Q: What does r2SCAN give for InO4Rb2Sc (#6)?
A: The hydrogenic donor binding energy is 38.09 meV, the donor Bohr radius is 13.6 Å and the static dielectric constant for point-charge screening is 13.8.